{"formula": "orthorhombic ReAl6 intermetallic", "sg": "#63", "xc": "r²SCAN", "formation energy E_f of the most favorable swap defect between two different elements [eV]": 1.88}
{"formula": "orthorhombic scandium silicide Sc5Si4", "sg": "#62", "xc": "r²SCAN", "remark": "another defect is cheaper", "formation energy E_f of the most favorable swap defect between two different elements [eV]": 3.83}
{"formula": "orthorhombic Cu2ZnSnSe2S2", "sg": "#42", "xc": "r²SCAN", "formation energy E_f of the most favorable swap defect between two different elements [eV]": 0.16}
{"formula": "monoclinic AgSbTe", "sg": "#12", "case": "elements: metals", "xc": "r²SCAN", "formation energy E_f of the most favorable swap defect between two different elements [eV]": 0.63}
{"formula": "tetragonal iron gallium boride Fe6Ga2B", "sg": "#123", "case": "elements: metals", "xc": "r²SCAN", "formation energy E_f of the most favorable swap defect between two different elements [eV]": 0.41}
{"formula": "Ag2Al2Se3S", "sg": "C2", "xc": "r²SCAN", "formation energy E_f of the most favorable swap defect between two different elements [eV]": 1.70}
{"formula": "chalcopyrite silver gallium ditelluride", "case": "elements: metals", "xc": "r²SCAN", "formation energy E_f of the most favorable swap defect between two different elements [eV]": 1.12}
{"formula": "tetragonal AZTS", "sg": "#121", "xc": "r²SCAN", "formation energy E_f of the most favorable swap defect between two different elements [eV]": 0.38}
{"formula": "tetragonal niobium copper silicide NbCuSi", "sg": "#129", "xc": "r²SCAN", "formation energy E_f of the most favorable swap defect between two different elements [eV]": 2.14}
{"formula": "cubic titanium iron cobalt germanide TiFeCoGe", "sg": "#216", "xc": "r²SCAN", "formation energy E_f of the most favorable swap defect between two different elements [eV]": 0.01}
{"formula": "orthorhombic hafnium diarsenide", "sg": "#62", "xc": "r²SCAN", "formation energy E_f of the most favorable swap defect between two different elements [eV]": 3.21}
{"formula": "triclinic ordered CuIn0.5Al0.5Se1.5S0.5", "sg": "#1", "xc": "r²SCAN", "formation energy E_f of the most favorable swap defect between two different elements [eV]": 0.04}
{"formula": "trigonal V2Mn3Ga intermetallic", "sg": "#164", "case": "elements: metals", "xc": "r²SCAN", "formation energy E_f of the most favorable swap defect between two different elements [eV]": 0.17}
{"formula": "AgCuCdGeSe4", "sg": "I-4", "xc": "r2SCAN+rVV10", "formation energy E_f of the most favorable swap defect between two different elements [eV]": 0.11}
{"formula": "D019 Mn3Ga", "sg": "P63/mmc", "xc": "r²SCAN", "formation energy E_f of the most favorable swap defect between two different elements [eV]": 0.54}
{"formula": "La4Mg3Al", "sg": "R-3m", "xc": "r²SCAN", "formation energy E_f of the most favorable swap defect between two different elements [eV]": -0.05}
{"formula": "cubic magnesium indium nitride Mg3InN", "sg": "#221", "xc": "r²SCAN", "formation energy E_f of the most favorable swap defect between two different elements [eV]": 2.19}
{"formula": "orthorhombic lutetium indium oxide LuInO3", "sg": "#73", "case": "elements: metals", "xc": "r²SCAN", "formation energy E_f of the most favorable swap defect between two different elements [eV]": -0.16}
{"formula": "tetragonal rubidium lithium sulfide RbLiS", "sg": "#129", "xc": "r²SCAN", "formation energy E_f of the most favorable swap defect between two different elements [eV]": 2.42}
{"formula": "ScPtAl5", "sg": "P4/mmm", "xc": "r²SCAN", "formation energy E_f of the most favorable swap defect between two different elements [eV]": 1.30}
{"formula": "Ba2AgTe4", "sg": "P-4m2", "xc": "r²SCAN", "formation energy E_f of the most favorable swap defect between two different elements [eV]": 1.74}
{"formula": "tetragonal calcium manganese germanide CaMnGe", "sg": "#129", "xc": "r²SCAN", "formation energy E_f of the most favorable swap defect between two different elements [eV]": 2.70}
{"formula": "monoclinic Co7Ga3 intermetallic", "sg": "#12", "xc": "r²SCAN", "formation energy E_f of the most favorable swap defect between two different elements [eV]": 0.08}
{"formula": "cubic nickel gallium boride Ni21Ga2B6", "sg": "#225", "xc": "r²SCAN", "formation energy E_f of the most favorable swap defect between two different elements [eV]": 0.92}